Task: estimate the HSE06 result for a 2D form of 4H-SnS2 (P63mc) (3L).
Answer: electron affinity 5.04 eV
Experimentally, SnS2 (P-3m1) has an electron affinity of 4.16 eV (single crystal, 300 K, slight surface contamination, possible band bending, XPS and IPES).